Simulation summary

At the PBEsol level, the Σ35 (513)[11-2] symmetric tilt grain boundary in fcc Cu (remark: not checked against measurements) shows an interfacial work of separation of 3.18 J/m^2.
According to r2SCAN, the Σ85 (11 7 0)[001] symmetric tilt grain boundary in bcc Mo (remark: not checked against measurements) has an interfacial work of separation of 4.54 J/m^2.
According to RPBE, the Σ3 (110) twist grain boundary in bcc W (remark: not checked against measurements) has an interfacial work of separation of 5.42 J/m^2.